Calculated properties

| compound | symmetry | system | functional | remark | result |
|---|---|---|---|---|---|
| amorphous oxide with a metal composition of In:Ga:Zn = 2:1:3 | - | In atom (bonded to 6 O; 3.86 Å from the defect) at an O vacancy holding one H (charge -1; as H on metal; the missing O was bonded to 2 In and 2 Zn; nearest metals Zn at 1.8 Å, Zn at 1.9 Å, In at 2.4 Å, In at 3.1 Å and Zn at 3.5 Å) | DFT-r2SCAN | such values missed their lab check, which had only other elements; a learned potential made the glass; the structure isn't a minimum in HSE06; it may ionize in a larger cell; metals trap two of the electrons, and in HSE06 such forms are almost never as stable as charge +1; the sign means little, as η is near 1 | quadrupole coupling constant C_Q of ¹¹⁵In 166 MHz; electric field gradient asymmetry parameter 0.91 |
| platinum dialuminide | Fm-3m | vacancy-assisted Fe migration, on Al's site, paired with a vacancy of Al | DFT-r2SCAN | this method missed its lab check | extrinsic diffusion activation energy (fixed vacancy concentration) 1.00 eV |
| thermally activated ALD of Pt on platinum (111) with a Pt(CH3)2(η⁴-1,5-cod) half-cycle followed by the CH3CH(CH3)OH half-cycle | - | doses: 10 Pa for 2 s then 100 Pa for 10 s, with 5 s purges, cod: 1,5-cyclooctadiene | a mean-field microkinetic model on rev-vdW-DF2 (worse than guessing on published processes) | this model missed its lab check; the precursor already loosens a ligand as it lands; the model has no sink for the precursor's carbon, so any that stays limits growth; no growth of Pt, with solid C favoured; that may be false, as this functional puts deposition too far uphill | net Pt atom uptake per ALD cycle at 100 °C 0.00 atoms/nm²; net Pt atom uptake per ALD cycle at 200 °C 0.00 atoms/nm²; net Pt atom uptake per ALD cycle at 300 °C 0.00 atoms/nm²; net Pt atom uptake per ALD cycle at 400 °C 0.00 atoms/nm² |
| dissociation of adsorbed AlH(CH3)Cl into adsorbed Al(CH3)Cl and H on the Al/Ru-terminated RuAl(110) surface | - | - | harmonic transition-state theory on r2SCAN+rVV10//rev-vdW-DF2 | the same calculation in rev-vdW-DF2 missed its lab check on barriers; the slab's lower magnetic state isn't used | log10 of the forward rate constant in s⁻¹ at 200 °C 13.0; log10 of the forward rate constant in s⁻¹ at 300 °C 13.1; log10 of the forward rate constant in s⁻¹ at 400 °C 13.1; base-10 logarithm of the per-site reverse rate constant in s⁻¹ at 300 °C and unit coverages 12.7; log₁₀ of the surface reaction probability per collision from the gas phase at 300 °C 0.0 |
| amorphous ternary oxide containing indium and zinc in a mole ratio of 2 to 1 | - | O atom (bonded to 3 In and 1 Zn; 3.72 Å from the defect) at interstitial H (charge -1; as a hydroxyl; nearest metals In at 2.4 Å, In at 2.5 Å, Zn at 2.6 Å, In at 2.7 Å and In at 2.8 Å) | DFT-r2SCAN | not checked against measurements; a learned potential made the glass; it may ionize in a larger cell; metals trap two of the electrons, and in HSE06 such forms are almost never as stable as charge +1; includes a lasting rearrangement of the glass; without the cell's charged background, about 0.2 eV higher per unit of positive charge; with the core hole its sign may differ | initial-state O 1s core-level shift (CLS) from the mean O binding energy in the defect-free film 0.08 eV; defect-induced initial-state shift in the O 1s binding energy of the same atom -0.01 eV |
| aluminum vacancy near the interface of (0001)-oriented Al0.25Ga0.75N with Al2O3 | - | 0.8 Å into the Al0.25Ga0.75N from interface 1, the Ga face, (0001), of Al0.25Ga0.75N against Al2O3, at a site bonded to 3 N + 1 O, Fermi level at the VBM of Al0.25Ga0.75N, against fcc Al | DFT-HSE06 | one site in one model; a broken-symmetry spin state; a hybrid's energy for a metal is a doubtful reference; not checked against measurements | defect formation energy in charge state 0 9.53 eV |
| monoclinic HfO2 | P21/c | Mg on Hf's site next to Ti on Hf's site, in its lowest form at each charge | DD-r2SCAN | not checked against measurements | defect relaxation volume for q = 0 -5.2 Å³; dE_f/dε for biaxial strain in the (001) plane, tension positive, q = 0 153 meV/%; slope of defect formation energy vs. axial tensile strain, uniaxial stress in the [100] direction, q = 0 24 meV/% |
| the Si-terminated fluorite CoSi2(111) / 7 atomic planes of N-terminated rock-salt TaN(111) / Si-terminated fluorite CoSi2(111) junction | - | listed from the bottom up, matched at 9:13:9 surface cells, strained by up to 0.4%, each crystal's close-packed rows turned from the last one's by 14° then 14°, the two leads aligned | DFT-PBEsol | the same calculation in r2SCAN missed its lab check; an idealized interface; a layer is distorted or partly rebuilt; this functional has a lower form; counted to the lower form of the bare face | Wad at the lower CoSi2/TaN interface 0.87 J/m2; work of adhesion, TaN and upper CoSi2 0.74 J/m2 |
| CO adsorbed on bare WC(0001), ending in W | - | coverage 1.14 per nm², intact | vdW-DF2 | the same calculation in r2SCAN+rVV10 missed its lab check | adsorbate binding energy Eb (more negative = stronger binding) -1.05 eV |
| RuTi | Pm-3m | vacancy-assisted Sn migration, on Ru's site, paired with a vacancy of Ru, rich limits set by the pure elements or spontaneous vacancies, ignoring other compounds | DFT-r2SCAN | this method missed its lab check; a structure wasn't relaxed in its final electronic state; an upper bound; diffusion in real samples may be far faster | Q with thermal equilibrium vacancies (Ru-rich limit) 7.01 eV; Q with thermal equilibrium vacancies (Ti-rich limit) 5.31 eV |
| hafnium silicate | I41/amd | vacancy–Si complex (V_O–Si_Hf), in its lowest form at each charge | DFT-r2SCAN | not checked against measurements | P_min (q = 0), lowest principal value of the elastic dipole tensor Pij (P > 0 for expansion) -22.5 eV; middle principal value of the elastic dipole tensor Pij at q = 0 (positive = expands the crystal) -10.8 eV; P1 in the 0 charge state (elastic dipole principal values ordered P1 ≥ P2 ≥ P3, positive for dilatation of the crystal) 0.4 eV |
| β-Si3N4(0001) surface with 6.0 F and 6.0 NH per nm² | - | Cl atom (bonded to Al; accepting an H bond from N) of intact adsorbed AlMe2Cl, coverage 0.67 per nm² | HSE06 ΔSCF on r2SCAN+rVV10 geometries | not checked against measurements | Cl 2p3/2 chemical shift referenced to Cl bonded to Al in gas-phase DMAC (dimethylaluminum chloride) -1.33 eV |
| a-Ga2O3 with interstitial H | - | 180-atom sample no. 3 | HSE06 (relaxed in HSE06) + transition-state theory with r2SCAN prefactors | a learned potential made the glass; the activation energy is too high, to judge by measurements | activation energy for defect diffusion (charge +1, 100–400 °C) 0.88 eV; log10 of the pre-exponential factor of the diffusion coefficient in cm²/s, q = +1, from 100 to 400 °C -2.4 |
| monoclinic zirconia | - | O–Ti complex (O_i–Ti_Zr), charge +1, spin 1/2, about C1 symmetry, nucleus: O with 3 Zr at 2.06 to 2.14 Å and 1 O at 2.27 Å, 2.27 Å from the atom with the most spin | DFT-HSE06 | - | isotropic ¹⁷O hyperfine constant A_iso -22.8 MHz; anisotropic part b of the ¹⁷O hyperfine interaction (A∥ = a_iso + 2b) -21.7 MHz; ¹⁷O CQ -1.19 MHz; asymmetry parameter η 0.60; spin density integrated over the atom's Voronoi cell 0.125 electrons; s-projected spin magnetization within the atom's PAW sphere 0.004 electrons |
| magnesium oxide | - | C on the O site (C_O), net spin 1 μB at charge -1 and 0 μB at charge -2 | DFT-HSE06 | - | ε(-/2-) − Ev 4.86 eV; Ec − ε(-/2-) 1.68 eV |
| pristine (111) facet of Ag | - | ordered monolayer of the alcohol C8H18O (R-OH → RO* + ½ H2, R = octyl), 4.63 molecules per nm², 1 per cell | optB88-vdW on rev-vdW-DF2 geometries | not checked against measurements; noisy by about 0.05 eV | substrate work function before coating 4.78 eV |
| the reaction CH3CH2I* → C2H5* + I* on Mo(110) precovered with 10.7 CO per nm² | - | 1.12 nm² cell | harmonic transition-state theory on optB88-vdW//rev-vdW-DF2 | the same calculation in rev-vdW-DF2 missed its lab check on clean surfaces' barriers | log10 of the forward rate constant in s⁻¹ at 200 °C 3.1; log10 of the forward rate constant in s⁻¹ at 300 °C 4.9; log10 of the forward rate constant in s⁻¹ at 400 °C 6.1; base-10 logarithm of the per-site reverse rate constant in s⁻¹ at 300 °C and unit coverages 0.4; log10 of the reactive sticking probability at 300 °C, assuming no blocking by the layer -9.6 |
| rutile TiO2 | P42/mnm | Al on Ti's site next to Mg on Ti's site, charge 0, spin 1/2, about C1 symmetry, nucleus: Ti with 6 O at 1.80 to 2.11 Å, 3.93 Å from the atom with the most spin | DFT-HSE06 | a lower, rearranged state exists; the sign means little, as η is near 1 | nuclear quadrupole coupling constant CQ of ⁴⁷Ti -19.1 MHz; asymmetry parameter η 0.93 |
| corundum (alumina) | - | Zn–Hf complex (Zn_Al–Hf_Al), charge -1, spin 1/2, about C1 symmetry, nucleus: Al with 6 O at 1.85 to 2.00 Å, 3.52 Å from the atom with the most spin | r2SCAN on HSE06 geometries | the isotropic part lacks core polarization | ²⁷Al Fermi contact coupling A_iso 23.1 MHz; axial part b of the aluminum-27 hyperfine interaction (A∥ = A_iso + 2b) 1.36 MHz |
| Ge(111) whose top-layer Ge atoms each carry one F | - | etch step (*Ge)2GeF2 + F(g) → (*Ge)GeF3 + *Ge• (F• breaking the Ge-Ge back bond; once the site has reacted with 1 F2), 1.25 nm² cell | RPBE//r2SCAN+rVV10 | not checked against measurements; an adsorbed atom starts beneath the surface; its electronic state is in doubt | ΔE_rxn (separated reactants → product) -3.10 eV |
| amorphous ternary oxide containing indium and gallium in a mole ratio of 1 to 5 | - | In atom (bonded to 6 O; to 5 O without the defect; 3.28 Å from the defect) at an O vacancy holding one H (charge +1; as H on metal; the missing O was bonded to 1 In and 2 Ga; nearest metals Ga at 1.7 Å, In at 2.1 Å, Ga at 2.3 Å, Ga at 3.2 Å and Ga at 3.4 Å) | DFT-r2SCAN | not checked against measurements; a learned potential made the glass; without the cell's charged background, about 0.2 eV higher per unit of positive charge; with the core hole its sign may differ | initial-state In 1s core-level shift (CLS) from the mean In binding energy in the defect-free film 0.41 eV; defect-induced initial-state shift in the In 1s binding energy of the same atom 0.00 eV |
| breaking of the Si-O bond in Si(OH)2F-OH with H2PO4⁻ as the aqueous etching species | - | 3 further explicit waters, etchant at 1 mol/L, associative path | LC-ωPBE-D3(BJ)/SMD//B3LYP-D4 | this method missed its lab check | ΔG of the reactant complex vs. separated reactants (25 °C) -0.9 kJ mol⁻¹; free energy of the Si–O bond-forming transition state TS1 relative to the isolated reactants at 25 °C 21.4 kJ mol⁻¹; ΔG(INT) vs. separated reactants (adduct, 25 °C) 6.0 kJ mol⁻¹; Gibbs free energy of TS2 (Si–O bond cleavage with H transfer) relative to the separated reactants at 25 °C 26.3 kJ mol⁻¹; product-complex free energy at 25 °C, referenced to the free reactants -3.0 kJ mol⁻¹ |
| amorphous HfO2/amorphous InGaZn4O7 heterostructure | - | Ga atom (bonded to 3 O at 1.81 to 2.21 Å and 1 N at 1.83 Å; bonded to the added N; 0.2 Å into the amorphous InGaZn4O7 from the interface) at an O vacancy with 2 N in place of 2 O beside it (charge +6; 1.3 Å into the amorphous InGaZn4O7 from the interface) in a stack | PBEsol ΔSCF on HSE06 geometries | atoms' shifts narrowly missed their lab check; one small model of the interface; includes a wider rearrangement of the stack; an unsure alignment; atoms move off their sites; the defect has rebonded away from its first site | Ga 2p chemical shift from the average binding energy in the bulk-like region of the amorphous InGaZn4O7 in the absence of the defect 0.60 eV; Ga 2p binding energy shift due to initial-state effects, relative to the line averaged over the interior of the amorphous InGaZn4O7 before the defect is introduced 1.09 eV; core-hole relaxation contribution to the Ga 2p chemical shift vs. the defect-free a-InGaZn4O7 interior average -0.49 eV |
| indium phosphide | - | As on the In site (As_In), net spin 1 μB at charge +1 and 0 μB at charge 0 | HISS | such barriers missed their lab check, and real ones can be far lower | Marcus barrier height for electron trapping at the defect with charge +1 0.19 eV; classical activation energy for hole capture at charge 0, from the CC diagram 1.54 eV; Marcus barrier height for hole trapping at the defect with charge 0 1.04 eV |